Computed values

Formula	Method	P-type doping limit above the valence-band top [eV]	N-type doping limit below the conduction-band bottom [eV]
trigonal Y₂O₂S	the study of doping limits (r2SCAN, against HSE06's band edges)	0.28	-0.64